ZrSSe (P3m1), at the lattice parameters of SnSSe by GGA-PBE => calculated direct band gap 1.165 eV
Si2CGe (Cm) by GGA-PBE => lattice parameter along the a axis 11.50 angstrom, unit cell dimension b 3.442 angstrom, unit cell dimension c 6.226 angstrom, density 3.849 g/cc, average nearest-neighbor distance ⟨d_NN⟩ 2.039 angstrom, conventional-cell β 99.56 °
AgCu2Al3 (Fmm2), -0.8% isotropic strain within the (001) plane by PET-OMat-S (machine-learned potential) => cell volume per atom 15.1 Å^3/atom
ScGe2SbS5 (P3m1) by DFT-LDA => E_f -0.81 eV/atom
AgCuHgI4 (P222), +1% isotropic strain within the (001) plane by PET-MAD-S 1.6 (machine-learned potential) => cell volume per atom 36.1 Å^3/atom
ordered LuGa0.5Al0.5O3 (R3) by rSCAN => calculated band-gap energy 5.17 eV
GaAlO3, atomically thin sheet by GGA-PBEsol => harmonic mean of the directional hole effective masses 4.866 m_0
Re3SnC (Pm-3m) by GGA-PBEsol => density 16.42 g/cc, average nearest-neighbor distance ⟨d_NN⟩ 2.228 angstrom, lattice parameter along the a axis 4.116 angstrom, mean Re-site bond distance (CN = 2) 2.058 angstrom
GdZrCo12P7 (P-6) by PBE+U => net magnetization 0.08 μB/atom
SnO2 (P6_222), at p = 6 GPa by GGA-PBEsol => calculated band-gap energy 1.63 eV [expt.: SnO2 (rutile, P42/mnm) at ambient pressure: band gap 3.6 eV (single crystal)]
HfSn2GeO8 (Cmm2) by DFT-LDA => harmonic mean of the directional hole effective masses 1.536 m_0
PtCrO2 (C2/m) by SevenNet-l3i5 (machine-learned potential) (remark: doubtful) => cell volume per atom 11.7 Å^3/atom